Simulation summary

[DFT-PBEsol] W₃Se₄ (space group P6₃/m, hexagonal): lowest zone-centre optic mode frequency (negative when imaginary) = 47.44 cm-1
[PET-MAD-S 1.6 (machine-learned potential)] ordered Mg₀.₅Zn₀.₅S (space group P3m1, trigonal): lowest zone-centre optic mode frequency (negative when imaginary) = 79.86 cm-1
[r2SCAN+D3(BJ)] C₃₂H₁₆O₆ (space group P2₁/c, monoclinic): lowest zone-centre optic mode frequency (negative when imaginary) = 13.39 cm-1
[DFT-PBEsol] Y3In5 (space group Cmmm): lowest zone-centre optic mode frequency (negative when imaginary) = 22.43 cm-1